Compound  Functional  Result
C on an inner site of N in free-standing monolayer MoSi2N4  rev-vdW-DF2  most stable charge with Fermi level in mid gap -1 e
an adatom of Cl on the Se face on free-standing monolayer WSSe (Janus 2H)  r²SCAN+rVV10  most stable charge with Fermi level in mid gap -1 e
free-standing single layer of 1T-PtSe2 with one adsorbed sulfur atom  dielectric-dependent range-separated hybrid r²SCAN  most stable charge with Fermi level in mid gap 0.00 e; only stable charge 0.00 e
free-standing single layer of 1T-PtS2 with one adsorbed platinum atom  dielectric-dependent range-separated hybrid r²SCAN  most stable charge with Fermi level in mid gap 0.00 e; highest stable charge 1 e; lowest stable charge -1 e
W-site Fe next to a Se-site O in an unsupported 2H-WSe2 monolayer  rev-vdW-DF2  most stable charge with Fermi level in mid gap 0.00 e
an adatom of Au on free-standing monolayer WS2 (2H) under 2% biaxial tension  r²SCAN+rVV10  most stable charge with Fermi level in mid gap 0.00 e
OH on Sb's site in free-standing monolayer antimonene (buckled honeycomb)  hybrid DFT (HSE06)  most stable charge with Fermi level in mid gap 0.00 e; highest stable charge 0.00 e; lowest stable charge -1 e
substitutional As on the Se site in freestanding 1T-SnSe2 monolayer  hybrid DFT (HSE06)  most stable charge with Fermi level in mid gap 1 e; highest stable charge 1 e; lowest stable charge -1 e